formula & symmetry & functional & remark & result \\
\hline
CaAg3 & P63/mmc & r2SCAN & - & color coordinate L* 95; redness (a*) -1; CIELAB yellow-blue coordinate b* 5; chroma (C*$_{ab}$) 5 \\
C$_{5}$H$_{9}$Br$_{4}$FeN$_{2}$ & P2$_{1}$ & r2SCAN+rVV10 & - & Néel point 15 K; mean-field transition temperature T$_{MF}$ 34 K; Curie–Weiss temperature -31 K; spin-wave bandwidth 3.7 meV \\
NdSmO2Se & P3m1 & HSE06 & 4f levels left out & calculated bandgap 3.13 eV \\
Si2SeS3 & Cm & r2SCAN+rVV10 & - & Pugh's ductility index (B/G) 2.22; longitudinal speed of sound 3.20 km/s; v$_{t}$ 1.70 km/s; average speed of sound 1.89 km/s; T$_{D}$ 192 K; minimum lattice thermal conductivity κ$_{min}$ 0.42 W m⁻¹ K⁻¹ \\
SrAg$_{2}$GeSe$_{4}$ & Pmn2$_{1}$ & r2SCAN+rVV10 & - & E$_{form}$ -0.72 eV per atom \\
CsMgInCl$_{6}$ & P312 & r2SCAN+rVV10 & - & shortest Mg–Cl bond length 2.50 Å; shortest In–Cl bond length 2.53 Å; shortest Cs–Cl bond length 3.43 Å \\
C32H28N6NiO4 & P-1 & HSE06 & - & calculated lowest direct bandgap 4.02 eV \\
ScCd$_{7}$ & Cmcm & r2SCAN & - & orbital-resolved DOS at E$_{F}$ for Sc 3d (eV⁻¹ per Sc atom) 1.47; orbital-resolved DOS at E$_{F}$ for Cd 4d (eV⁻¹ per Cd atom) 0.006 \\
C$_{20}$H$_{10}$CoN$_{12}$ & P-1 & HSE06 & - & calculated lowest direct bandgap 3.56 eV \\
Li$_{2}$AcPO & Cmcm & r2SCAN & - & electric field gradient V$_{zz}$ at P 2.76 ×10²¹ V/m²; electric field gradient asymmetry η at the phosphorus nucleus 0.64; electric field gradient V$_{zz}$ at O -1.58 ×10²¹ V/m²; electric field gradient asymmetry η at the oxygen nucleus 0.89; magnitude of e²qQ/h at the O site 0.976 MHz; maximum oxygen nuclear quadrupole resonance (NQR) frequency 0.263 MHz \\
ZnCrRhO$_{4}$ & Imma & r2SCAN+U & - & 11 component of the elastic stiffness tensor in Voigt notation 286 GPa; 12 component of the elastic stiffness tensor in Voigt notation 141 GPa; 13 component of the elastic stiffness tensor in Voigt notation 151 GPa; 22 component of the elastic stiffness tensor in Voigt notation 321 GPa; 23 component of the elastic stiffness tensor in Voigt notation 173 GPa; 33 component of the elastic stiffness tensor in Voigt notation 272 GPa \\
Ti$_{3}$Mn$_{4}$P$_{4}$ & Immm & r2SCAN & - & calculated bandgap 0.00 eV \\